{"compound": "a shorted capacitor of polar (Pca21) Hf0.5Zr0.5O2 (001) between W(110) electrodes", "system": "8 cation planes thick, ordered alloy, bcc W strained to fit the film, single domain, polarization counted from cubic fluorite, with Ga in place of all the outermost cations and 1/2 O removed for each outermost cation at its top interface, polarized toward the top interface", "method": "PBEsol with a finer k-mesh on r²SCAN+rVV10 geometries", "remark": "the same calculation in HSE06 missed its lab check; an interface reacted", "electron barrier (interface that the polarization points away from) [eV]": 1.33, "electron barrier (interface that the polarization points toward) [eV]": 1.63, "hole barrier (interface that the polarization points away from) [eV]": 2.70, "hole barrier (interface that the polarization points toward) [eV]": 2.40}
{"compound": "cubic zinc sulfide", "system": "Ag incorporated on the Zn sublattice", "method": "r²SCAN with HSE06 band edges", "remark": "a further charge may be stable; this method missed its lab check", "highest stable charge [e]": 0.00, "lowest stable charge [e]": -1}
{"compound": "non-crystalline In-Ga oxide of metal composition In:Ga = 1:1", "system": "Ga atom (neighbours O at 1.83, 1.86, 1.86 and 1.89 Å; nearest metal Ga at 3.16 Å; 3.61 Å from the defect) at interstitial H (charge +1; as a hydroxyl; nearest metals Ga at 2.5 Å, In at 2.7 Å, In at 2.7 Å, Ga at 2.8 Å and In at 3.1 Å)", "method": "HSE06 on r²SCAN geometries", "remark": "such values missed their lab check; a learned potential made the glass", "quadrupole coupling C_Q of ⁷¹Ga [MHz]": -16.6, "field-gradient asymmetry η": 0.62}
{"compound": "bare Pt(111)", "system": "ordered monolayer of the alkyne C20H38 (R-C≡CH → RCC* + ½ H2, R = octadecyl), 3.75 molecules per nm², 1 per cell", "method": "rev-vdW-DF2", "remark": "not checked against measurements", "reaction energy per molecule (from the uncoated surface and the gas, negative if favourable) [eV]": -2.77, "reaction energy per area (from the uncoated surface and the gas, negative if favourable) [eV/nm²]": -10.4, "work function of the uncoated surface [eV]": 5.99}
{"compound": "clean C54 TiSi2(001) surface", "system": "C atom (bonded to 3 H and N) of intact adsorbed MeNH2, θ = 0.64 nm⁻²", "method": "PBEsol ΔSCF on r²SCAN+rVV10 geometries", "remark": "its lab check passed, but had no case like this; the thin slab distorts; the surface is metastable, as it has a lower form", "core-level C 1s binding energy (from the Fermi level, calibrated to one measured line) [eV]": 286.54}
{"compound": "Si(100)-(2×1), with one H on each dimer atom, then modified (added HCl: 5.1 per nm²)", "system": "recoil ejection of H from the surface, kick along the outward normal to the H atom, which has 1 H-Si bond to the surface and lies 1.55 Å below the highest atom, 1.18 nm² cell at 0 K", "method": "r2SCAN", "remark": "this method missed its lab check on differences between elements' cohesive energies", "frozen-atom removal energy (to take neutral H far away with every atom frozen) [eV]": 3.81}
{"compound": "the reaction HCOOH* → HCO* + OH* on Mo(110) precovered with 1.7 C6H6 per nm²", "system": "1.75 nm² cell", "method": "optB88-vdW//rev-vdW-DF2", "remark": "the same calculation in rev-vdW-DF2 missed its lab check on clean surfaces' barriers; any barrier to entering the layer is left out", "energy of the transition state relative to the gas-phase reactant [eV]": -1.61}
{"compound": "an O vacancy near the interface of orthorhombic HfO2(100) on amorphous SiO2", "system": "1.8 Å into the orthorhombic HfO2 from interface 1, at a site bonded to 3 Hf", "method": "TASK", "remark": "one site in one model; the same calculation in HSE06 missed its lab check", "transition level above valence band of orthorhombic HfO2 (0/-2) [eV]": 4.51}
{"compound": "individual Ag adatom on W(110) at +1.5% (tensile) in-plane biaxial strain", "method": "RPBE", "remark": "the same calculation in r2SCAN+rVV10 missed its lab check on metal adatoms", "adsorption energy from the free atom (negative if bound) [eV]": -2.347}
{"compound": "Au", "space_group": "Fm-3m", "system": "free-standing 5 nm thick (111) film, 21 atomic layers", "method": "r2SCAN", "remark": "this method missed its lab check on elements' work functions", "work function [eV]": 5.16}
{"compound": "amorphous InGaZnO_x (In/Ga/Zn molar ratio 3/1/1)", "system": "In atom (bonded to 5 O; 2.63 Å from the defect) at an O vacancy (charge +2; the missing O was bonded to 3 In and 1 Zn; nearest metals Zn at 2.1 Å, In at 2.3 Å, In at 2.4 Å, In at 2.6 Å and Ga at 3.8 Å)", "method": "r2SCAN", "remark": "such values missed their lab check, which had only other elements; a learned potential made the glass", "quadrupole coupling C_Q of ¹¹⁵In [MHz]": -276, "field-gradient asymmetry η": 0.16}
{"compound": "orthorhombic Si2N2O (disilicon dinitride oxide)", "space_group": "Cmc21, no. 36", "system": "complex formed by P incorporated on the Si sublattice and P incorporated on the Si sublattice, charge -1, spin 1/2, about C1 symmetry, nucleus: Si with 1 O at 1.62 Å and 3 N at 1.71 to 1.74 Å, 2.63 Å from the atom with the most spin", "method": "DD-PBE0 on HSE06 geometries", "remark": "this charge is never the stable one", "net spin on the atom (in its Voronoi cell) [electrons]": 0.017}
{"compound": "regular Si-Si bond near the SiO2/Si0.75Ge0.25(001) interface with Si0.75Ge0.25 strained to Si", "system": "1.6 Å into the Si0.75Ge0.25 from interface 1, total charge 0, reaction: Si-Si + H2S → Si-SH + H-Si", "method": "HISS", "remark": "one path at one site in one model; an end point may not be fully relaxed; more than one step, with one saddle converged; not checked against measurements", "energy of the transition state relative to the neutral site alone and H2S in the gas [eV]": 3.21}
{"compound": "wet-etch step in which aqueous F⁻ breaks the Si-O bond of the SiO2 cluster model Si(OSiH3)F2-OSiH3", "system": "extra explicit waters: 4, etchant: 1 M, mechanism: associative", "method": "ωB97M-V/SMD//B3LYP-D4", "remark": "this method missed its lab check", "Gibbs energy barrier at 25 °C (largest rise from the reactants or any minimum reached first) [kJ/mol]": 49.8, "log10 of the Eyring rate per bond in s⁻¹ (25 °C, 1 mol/L of etchant)": 4.1, "log10 of the second-order Eyring rate constant per bond in L mol⁻¹ s⁻¹ (25 °C, dilute limit)": 6.3}
{"compound": "gas-phase oxygen atom transfer (OAT) reaction of RhCl(PF3)2 with N2O forming RhOCl(PF3)2 and N2", "method": "transition-state theory with Eckart tunneling on PW6B95-D3(BJ)//ωB97X-D3(BJ)", "remark": "the same calculation in ωB97M-V missed its lab check on rates; spin-contaminated; a lower saddle may exist; needs a change of spin, so may be far slower; a far lower saddle may exist", "log10 of the rate constant in cm³ molecule⁻¹ s⁻¹ (100 °C, singlet path, high-pressure limit)": -32.6, "log10 of the rate constant in cm³ molecule⁻¹ s⁻¹ (200 °C, singlet path, high-pressure limit)": -28.4, "log10 of the rate constant in cm³ molecule⁻¹ s⁻¹ (300 °C, singlet path, high-pressure limit)": -25.6, "log10 of the rate constant in cm³ molecule⁻¹ s⁻¹ (400 °C, singlet path, high-pressure limit)": -23.6}
{"compound": "Al(N(CH3)2)(Me-amd) adsorbed on Al-terminated Ni2Al3(10-11)", "system": "Me-amd: N,N'-dimethylacetamidinate", "method": "RPBE//rev-vdW-DF2", "remark": "the same calculation in rev-vdW-DF2 missed its lab check", "formation energy (against Al(s), CH4(g), NH3(g) and H2(g)) [eV]": 5.80}